First-principles data

DFT (r2SCAN) predicts that Pr4O4Se3 [Amm2, No. 38] has a mean Bader charge (Pr) of 2.11 e, a mean Bader charge (O) of -1.40 e and a mean Bader charge (Se) of -0.94 e.
r2SCAN+rVV10 gives C13H9F4I2NOS [P21, No. 4] an electrons per atom (filled shells, C 2p) of 2.7, a band centre from the valence band top (filled shells, C 2p) of -4.99 eV, an electrons per atom (filled shells, H 1s) of 0.6, a band centre from the valence band top (filled shells, H 1s) of -5.60 eV, an electrons per atom (filled shells, O 2p) of 4.8 and a band centre from the valence band top (filled shells, O 2p) of -3.12 eV.
r2SCAN+U predicts that Sr2Fe2P3O12F2 [P-1, No. 2] has a nearest neighbours (P–O) of 1.50 Å, a nearest neighbours (Fe–O) of 1.88 Å, a nearest neighbours (Fe–F) of 2.08 Å, a nearest neighbours (Sr–O) of 2.47 Å and a nearest neighbours (Sr–F) of 2.51 Å.
DFT (r2SCAN) gives Cu3Sr4Si [Pmm2, No. 25] a log moment slope with log volume of 2.40 and a hydrostatic bulk modulus of 30.7 GPa.
DFT (r2SCAN) gives PtPdNiSc [Pmmm, No. 47] an elastic constant (C44) of 108 GPa, an elastic constant (C55) of 98.6 GPa and an elastic constant (C66) of 95.9 GPa.
DFT (r2SCAN) gives Mn4LaP12 [Im-3, No. 204] a formation energy of -0.50 eV per atom.
DFT (r2SCAN) gives RuTi6Te2 [P-62m, No. 189] a shear modulus of 58.8 GPa, a Young's modulus of 153 GPa, a Poisson ratio of 0.30, a density of 6.66 g/cm³, a hydrostatic bulk modulus of 129 GPa and a universal anisotropy index of 0.19.
r2SCAN+rVV10 predicts that Ca2Sc2Bi2S [I4/mmm] has a magnetic moment of 0.16 μB per atom.
DFT (r2SCAN) predicts that Ni2FeY2 [Immm, No. 71] has a magnetic moment of 0.00 μB per atom.
r2SCAN+rVV10 shifted to the HSE06 gap predicts that PaNaK2Br8 [P2/m, No. 10] has a refractive index at long wavelengths of 1.76, an electronic permittivity of 3.10, a refractive index at 589 nm of 1.84, a birefringence at long wavelengths of 0.032, a birefringence at 589 nm of 0.066 and an onset of direct absorption at 1 per μm of 2.51 eV.
DFT (r2SCAN) gives Ga2CuO4 [I41/amd, No. 141] a gap slope with pressure of 12.0 meV/GPa, a calculated gap slope with log volume of -2.17 eV, a calculated least direct gap slope with log volume of -2.18 eV, a log moment slope with log volume of -0.01 and a hydrostatic bulk modulus of 181 GPa.
r2SCAN+rVV10 gives Bi4Al2Ba3 [C2/c, No. 15] an elastic constant (C46) of -4.3 GPa.